[r2SCAN] Rh2AgSi (space group P4/mmm), (110) face, 8.1 Å film: surface formation energy = 1.71 J/m^2
[SevenNet-0 (machine-learned potential)] Hf4NO (space group P2_1/c), (001) face, 14.0 Å film: surface formation energy = 1.78 J/m^2